GGA-PBEsol run on Ir₇Ga [Fm3̄m, cubic] finished: Poisson's ratio (Hill average) = 0.269
EAM (force field) run on Fe₂Pd₈Au [C2/m, monoclinic] finished: volume = 14.4 Å³ per atom
r²SCAN run on Hf₃Ti₂C₂N₃ [R3̄m, rhombohedral], neutral titanium antisite on the hafnium site (next to 6 N), supercell of 40 atoms finished: mean outward shift of the defect site's first shell of neighbours = -0.018 Å, largest shift of a host atom = 0.045 Å
r²SCAN run on HfGeO4 [I41/amd], Si substituting for Ge, 1 in 8 finished: lattice constant a = 6.660 Å, lattice constant c = 6.223 Å, mean distance from the doped site to its 4 nearest neighbours = 1.633 Å, change in volume per atom = -0.895 %
B1WC run on GaAlPSb [P2/m], neutral Ga-on-P antisite, 32-atom cell (remark: doubtful: a missing or small moment may come from starting with too little spin, or none) finished: net spin moment of the cell = 0.000 μB, largest spin moment on one atom = 0.000 μB
HSE run on K2NaIrCl6 [I4/m], S substituting for Cl (2-fold site), 1 in 18 finished: calculated widest gap near the Fermi level = 1.257 eV, calculated gap between filled and empty levels = 1.180 eV, net spin moment of the cell = 1 μB, largest spin moment on one atom = 0.381 μB
r²SCAN run on ordered PbS₀.₆₂₅Se₀.₃₇₅ [P2/m, monoclinic] finished: lattice constant a = 7.407 Å, lattice constant b = 8.556 Å, lattice constant c = 7.410 Å
GGA-PBEsol run on Ba₂SrCaSe₄ [P2/m, monoclinic], arsenic on the selenium site (next to 3 Ba, 2 Ca and 1 Sr), sublattice concentration 1/24 finished: net spin moment of the cell = 1 μB, largest spin moment on one atom = 0.497 μB
DFT-LDA run on YPb3 [Pm-3m], Ca substituting for Y, 25% Ca finished: density of states within about 0.4 eV of the Fermi level = 0.486 states/eV per atom
GGA-PBEsol run on RbBeF₃ [P2₁2₁2₁, orthorhombic], neutral hydrogen interstitial defect, supercell of 40 atoms (remark: doubtful: two programs disagree under PBEsol) finished: largest spin moment on one atom = 0.793 μB
r²SCAN run on ZrMoSe4, sheet finished: electron affinity = 5.65 eV
r²SCAN run on Np₄S₃O [Pm3̄m, cubic] finished: density of states within about 0.4 eV of the Fermi level = 1.248 states/eV per atom, spin polarisation near the Fermi level = 62.96 %, largest spin moment on one atom = 3.698 μB
r²SCAN run on Ba₂Cu₂HfS₅(010) surface [C2/m, monoclinic], 3.9 Å thick film finished: ionization potential = 4.81 eV
r²SCAN run on TiW3N4 [Imm2], (100) surface, 7.1 Å film finished: work function = 4.61 eV
MS1 run on CsNaCd₂Sb₂ [C2/m, monoclinic] finished: density of states within about 0.4 eV of the Fermi level = 0.105 states/eV per atom
r²SCAN run on Sr₂Ni₄MgZn₅ [Cmmm, orthorhombic] finished: energy of formation = -0.19 eV per atom